compound  space group  system  method  remark  result
single interstitial V atom in a-W2C  -  relaxed from the largest voids, mean over sites  r²SCAN  a learned potential made the glass  net Bader charge on V in the relaxed resting position 1.03 e; V Bader volume at the local minimum 9.1 Å³; m_V at the local minimum 0.2 Bohr magnetons; relaxed NN distance around V 2.06 Å
w-aluminium nitride  -  interstitial N next to Hf incorporated on the Al sublattice (N_i–Hf_Al), charge +1, spin 1/2, about C1 symmetry, nucleus: Al with 4 N at 1.86 to 1.89 Å, 5.21 Å from the atom with the most spin  HSE  -  aluminum-27 nuclear quadrupole coupling eQV_zz/h 2.36 MHz; electric field gradient asymmetry parameter 0.17; spin-up minus spin-down electron count in the atom's Voronoi cell 0.003 electrons; s-orbital spin population in the atom's PAW sphere 0.001 electrons; atomic p spin population ρp (PAW sphere) 0.002 electrons; integrated d spin density inside the atomic PAW sphere 0.001 electrons
aqueous conversion of [AsO(C2O4)(OH)]²⁻ (distorted seesaw, singlet, ligand bound by 2 carboxyl O) to [AsO(C2O4)(OH)]²⁻ (trigonal pyramidal, singlet, ligand bound by 1 carboxyl O)  -  ligand, in any protonation state: oxalate  ωB97M-V/SMD//B3LYP-D4 with no outer waters  not checked against measurements  standard Gibbs energy change at 25 °C 4.4 kJ mol⁻¹
amorphous InGaZnO4 (cooled at 270 K/ps)  -  O vacancy holding one H (charge 0; as H on metal; the missing O was bonded to 2 In and 1 Zn; nearest metals In at 2.0 Å, Zn at 2.1 Å, In at 2.6 Å, Ga at 3.2 Å and Ga at 3.3 Å)  LAK on r²SCAN geometries  not checked against measurements; a learned potential made the glass; it may ionize in a larger cell; this form is never the stable one in HSE06  overall ESR hyperfine broadening from In, Ga and H nuclei (standard deviation σ) 680.9 mT; RMS field spread σB of the whole In, Ga and H EPR hyperfine pattern about its center of gravity (largest single-nucleus contribution excluded) 41.2 mT; spin participation ratio (as a fraction of a cell of about 170 atoms) 0.031
gallium zinc oxide (amorphous, 5 Ga per 1 Zn)  -  O atom (bonded to 3 Ga; 2.89 Å from the defect) at an O vacancy (charge 0; the missing O was bonded to 3 Ga; nearest metals Ga at 1.5 Å, Ga at 1.6 Å, Ga at 2.1 Å, Ga at 3.6 Å and Ga at 3.7 Å)  LAK on r²SCAN geometries  such values missed their lab check; a learned potential made the glass  C_Q (e²qQ/h) of ¹⁷O 4.77 MHz
a-InGaZnO (In:Ga:Zn = 3:1:2)  -  O atom (bonded to 3 In and 1 Zn; 2.77 Å from the defect) at an O vacancy (charge +2; the missing O was bonded to 4 In; nearest metals In at 2.3 Å, In at 2.4 Å, In at 2.5 Å, In at 2.6 Å and Ga at 3.5 Å)  r²SCAN  not checked against measurements; a learned potential made the glass; without the cell's charged background, about 0.2 eV higher per unit of positive charge; with the core hole its sign may differ  initial-state O 1s binding energy relative to the average for oxygen in the defect-free film 0.20 eV; initial-state O 1s core-level binding energy shift relative to the same atom in the defect-free structure 0.30 eV
reaction Si2H6* + I* → SiH3SiH2* + HI* on Si-terminated NbSi2(10-12) precovered with 5.2 I per nm²  -  1.53 nm² cell  RPBE//rev-vdW-DF2  not checked against measurements; the surface itself rearranges; an adsorbed state may be short-lived; the layer rearranges into a higher form than its reference, and a lower one may exist  surface reaction energy ΔE, each adsorbate in its own cell 0.46 eV
quartz (silicon(IV) oxide)  No. 154  Sn incorporated on the Si sublattice next to S incorporated on the O sublattice (Sn_Si–S_O), net spin 1 μB at charge +3 and 0 μB at charge +2, in a metastable form at charge +2  HSE  it has rearranged away from the named sites; one charge is never the lowest (negative U); an unsure charge correction  generalised configuration coordinate offset ΔQ between the +3 and +2 charge states 4.84 amu^½ Å; largest atomic displacement between the +3 and +2 charge states 0.31 Å